Simulation summary

α-cristobalite SiO2(101) surface with 4.9 NH2/nm², band of the antisymmetric N-H stretch of weakly hydrogen-bonded NH2 bonded to Hf and Si (one mode per cell) at the reacting site after the step N-H* + HfCl4 → N-HfCl3* + HCl, 1.6 nm² cell / rev-vdW-DF2 (remark: one of several forms of this termination; the product may have lower forms) / mean bond distance of the stretching bonds 1.029 Å